Calculations on an unsupported (101) nanosheet comprising 6 cationic layers of t-HfO2 (P42/nmc) (indexed on a 3.6 × 3.6 × 5.2 Å cell, bare, doped with 1 Al for Hf and 1 F for O per 45 Å² cell, dopants in the second cation layer) with r²SCAN+rVV10 (remark: not checked against measurements; the doped film is only metastable) yield a shortest distance from Al to F of 1.88 Å and a mean change in the bond vectors far from the dopants of 0.08 Å.
With r²SCAN on r²SCAN+rVV10 geometries, we obtain for a surface Ru atom (bonded to 9 Ru, and to C and W of the adsorbate; level with the adsorbate-free surface's top heavy atom) beside intact adsorbed W(CO)6 on pristine Ru(0001) (coverage = 0.99/nm2) (remark: at best metastable, as a reacted form is lower) a Bader charge of Ru (ground state) of -0.04 e and a Bader charge of Ru (with the core hole, counting its charge) of -0.34 e.